half-Heusler HfRhBi, CB electrons by HSE06 + spin-orbit coupling -> Seebeck coefficient at 300 K (doping 1e+18 per cm³) -330 μV/K, Seebeck coefficient at 300 K (doping 1e+19 per cm³) -154 μV/K, Seebeck coefficient at 300 K (doping 1e+20 per cm³) -57 μV/K, Seebeck coefficient at 300 K (doping 1e+21 per cm³) -70 μV/K
Mg₂Cd₂TeSe₃ (space group C2), free holes by HSE06 + spin-orbit coupling -> Seebeck coefficient at 300 K (doping 1e+18 per cm³) 522 μV/K, Seebeck coefficient at 300 K (doping 1e+19 per cm³) 330 μV/K, Seebeck coefficient at 300 K (doping 1e+20 per cm³) 164 μV/K, Seebeck coefficient at 300 K (doping 1e+21 per cm³) 58 μV/K
BaSi7P10 (space group P1), holes by r2SCAN + spin-orbit coupling (remark: The undoped crystal's own electrons and holes change the coefficient by 10 μV/K or more up to 10¹⁸ per cm³ at 900 K, and the second set's often at heavier doping and lower temperature too. Those values hang on the gap, and on giving electrons and holes the same relaxation time. r2SCAN usually makes a gap too narrow. HSE06 gives these bands a gap of 1.38 eV) -> Seebeck coefficient at 300 K (doping 1e+18 per cm³) 596 μV/K, Seebeck coefficient at 300 K (doping 1e+19 per cm³) 399 μV/K, Seebeck coefficient at 300 K (doping 1e+20 per cm³) 208 μV/K, Seebeck coefficient at 300 K (doping 1e+21 per cm³) 49 μV/K
grossite calcium dialuminate, free holes by HSE06 + spin-orbit coupling (remark: The holes are so heavy that they may hop rather than move in bands, which the calculation assumes) -> Seebeck coefficient at 300 K (doping 1e+18 per cm³) 738 μV/K, Seebeck coefficient at 300 K (doping 1e+19 per cm³) 540 μV/K, Seebeck coefficient at 300 K (doping 1e+20 per cm³) 345 μV/K, Seebeck coefficient at 300 K (doping 1e+21 per cm³) 163 μV/K
strontium zirconate (space group Cmcm), free holes by r2SCAN + spin-orbit coupling -> Seebeck coefficient at 300 K (doping 1e+18 per cm³) 693 μV/K, Seebeck coefficient at 300 K (doping 1e+19 per cm³) 495 μV/K, Seebeck coefficient at 300 K (doping 1e+20 per cm³) 301 μV/K, Seebeck coefficient at 300 K (doping 1e+21 per cm³) 142 μV/K
Ag₂ScInO₄ (space group P-3m1), CB electrons by r2SCAN + spin-orbit coupling -> Seebeck coefficient at 300 K (doping 1e+18 per cm³) -377 μV/K, Seebeck coefficient at 300 K (doping 1e+19 per cm³) -189 μV/K, Seebeck coefficient at 300 K (doping 1e+20 per cm³) -57 μV/K
germanium ditelluride (space group I-42d), free holes by HSE06 + spin-orbit coupling -> Seebeck coefficient at 300 K (doping 1e+18 per cm³) 375 μV/K, Seebeck coefficient at 300 K (doping 1e+19 per cm³) 194 μV/K, Seebeck coefficient at 300 K (doping 1e+20 per cm³) 81 μV/K, Seebeck coefficient at 300 K (doping 1e+21 per cm³) 38 μV/K
silicon pyrophosphate (space group P6₃/m), free holes by r2SCAN + spin-orbit coupling -> Seebeck coefficient at 300 K (doping 1e+18 per cm³) 721 μV/K, Seebeck coefficient at 300 K (doping 1e+19 per cm³) 524 μV/K, Seebeck coefficient at 300 K (doping 1e+20 per cm³) 329 μV/K, Seebeck coefficient at 300 K (doping 1e+21 per cm³) 156 μV/K
Tl₄GeS₄ (space group Cc), free holes by r2SCAN + spin-orbit coupling -> Seebeck coefficient at 300 K (doping 1e+18 per cm³) 670 μV/K, Seebeck coefficient at 300 K (doping 1e+19 per cm³) 472 μV/K, Seebeck coefficient at 300 K (doping 1e+20 per cm³) 274 μV/K, Seebeck coefficient at 300 K (doping 1e+21 per cm³) 77 μV/K
akimotoite (magnesium metasilicate), free holes by r2SCAN + spin-orbit coupling -> Seebeck coefficient at 300 K (doping 1e+18 per cm³) 798 μV/K, Seebeck coefficient at 300 K (doping 1e+19 per cm³) 600 μV/K, Seebeck coefficient at 300 K (doping 1e+20 per cm³) 402 μV/K, Seebeck coefficient at 300 K (doping 1e+21 per cm³) 212 μV/K
Ba4PtTi2O10 (space group Cmce), electrons by r2SCAN + spin-orbit coupling -> Seebeck coefficient at 300 K (doping 1e+18 per cm³) -652 μV/K, Seebeck coefficient at 300 K (doping 1e+19 per cm³) -454 μV/K, Seebeck coefficient at 300 K (doping 1e+20 per cm³) -258 μV/K, Seebeck coefficient at 300 K (doping 1e+21 per cm³) -87 μV/K
CaZnSbF (space group P4/nmm), CB electrons by HSE06 + spin-orbit coupling -> Seebeck coefficient at 300 K (doping 1e+18 per cm³) -371 μV/K, Seebeck coefficient at 300 K (doping 1e+19 per cm³) -185 μV/K, Seebeck coefficient at 300 K (doping 1e+20 per cm³) -45 μV/K